Calculated properties

According to CCSD(T)//ωB97X-D3(BJ), the gas-phase protolysis Ta(OH)2I3 + H2O → Ta(OH)3I2 + HI (remark: the same calculation in ωB97M-V missed its lab check on activation energies; its basis overbinds saddles with such heavy atoms, so the barrier is probably too low) has a TS enthalpy at 298 K relative to separated reactants (singlet pathway, step 1 of 2) of -8.1 kJ mol⁻¹. According to DFT (r2SCAN), a Zn atom (bonded to 4 O; 3.26 Å from the defect) at an O vacancy holding two H (charge 0; as two H on metals; the missing O was bonded to 3 In; nearest metals In at 1.9 Å, In at 2.3 Å, In at 2.4 Å, Zn at 3.2 Å and Zn at 3.3 Å) in a-InZnO (In:Zn = 1:1) (remark: such values missed their lab check; a learned potential made the glass; includes a lasting rearrangement of the glass) has a ⁶⁷Zn quadrupolar coupling constant C_Q of 21.3 MHz and a quadrupolar asymmetry parameter η_Q of 0.76. At the DFT (r2SCAN) level, Mg impurity at the hcp Ru (112̄3)[11̄00] symmetric tilt GB (dopant on Ru site, 1.21 dopant atoms/nm²) shows a minimum Mg–Ru separation of 2.69 Å, a Bader-analysis charge state of the magnesium solute (negative = electrons gained) of 1.60 e and an extra boundary-normal displacement of the grains compared with the clean boundary (positive = expansion) of 0.02 Å. At the hybrid DFT (HSE06) level, the cadmium-vacancy pair (Cd(Ga)–V(Ga)) in gallium nitride (net spin moment: 2 μB for charge +2, 1 μB for charge +1) (remark: the same atoms are lower as another defect) shows a configuration coordinate displacement ΔQ for the +2/+1 transition of 2.06 amu^½ Å and a largest shift in atomic position between the relaxed +2 and +1 charge states of 0.21 Å. According to PBEsol ΔSCF on r2SCAN+rVV10 geometries, an N atom (bonded to 2 C and Sn, and to Ni of the surface; one of 2 alike) of intact adsorbed Sn(NMe2)4 on NiSi(010) (clean surface, Pnma indexing, b = shortest axis) (surface coverage 0.44 nm⁻²) (remark: its lab check passed, but had no case like this; the thin slab distorts; the surface is metastable, as it has a lower form; at best metastable, as a reacted form is lower) has a binding energy of the N 1s photoemission line (zero at the Fermi level, calibrated using one measured line) of 397.53 eV. According to PBE0-D3(BJ) on r2SCAN+rVV10 geometries, one Kr atom in amorphous InGaZnO4 (at one cell's lowest site, centred 2.09 Å from the nearest atom of the undisturbed glass, closest contact Kr to O 2.74 Å) (remark: not checked against measurements; a learned potential made the glass; bonds of the glass change) has an E_sol (vs. free gas, < 0 if bound) of 2.18 eV. At the DFT (r2SCAN) level, a Ge dangling bond back-bonded to three Ge atoms near the HfO₂/Ge(001) interface (0.7 Å into the Ge from interface 2, the lower (001) face of Ge against HfO2, total charge 0, reaction: among the atoms of Ge• + HCl, a step that breaks Ge-Ge, Hf-O and O-H and forms Ge-H and Hf-Cl) (remark: one path at one site in one model; a more direct path may be much lower; the end is hardly a minimum; the climb out of an intermediate well exceeds this barrier; more than one step, with one saddle converged; the products have a lower arrangement; not checked against measurements) shows an energy of the transition state relative to the final state of 0.00 eV. At the LAK on r2SCAN geometries level, an In atom (bonded to 5 O; 3.85 Å from the defect) at an O vacancy (charge 0; the missing O was bonded to 3 In and 1 Zn; nearest metals In at 1.8 Å, In at 2.0 Å, Zn at 2.5 Å, In at 2.7 Å and In at 3.5 Å) in a-InZnO (In:Zn = 1:3) (remark: such values missed their lab check, which had only other elements; a learned potential made the glass; it may ionize in a larger cell) shows a QCC C_Q for In-115 of 245 MHz.